Calculated properties

- InTlAlAs3 (Cm): r²SCAN mean distance from the Tl site to its 4 nearest neighbours 2.696 Å
- GaTlSeTe (Cm): rev-vdW-DF2 mean distance from the Tl site to its 4 nearest neighbours 3.028 Å